Computed values

Calculations on FeSi2O5 (Cccm) with PBEsol+U, of the electrons alone, at long wavelengths yield a Δn of 0.090 and a n of 1.626.
Calculations on BaRe2O8 (Fddd) with r2SCAN, of the electrons alone, at long wavelengths yield a Δn of 0.057 and a n of 1.735.